Crystal	Symmetry	Method	Cell volume per atom [A^3/atom]
CrSr2F8	C2/m	r2SCAN+U	14.9